Simulation summary

Calculations on Al2Si2S5O in Cm with LAK yield an energy of mixing from AlSiO3 and AlSiS3 in the P-31m structure of 78.77 meV/atom.

With AM05, we obtain for Al2Si2S3O3 in P1 (remark: doubtful: it includes the strain energy of another functional's geometry) an energy of mixing from AlSiO3 and AlSiS3 in the P-31m structure of 101.4 meV/atom.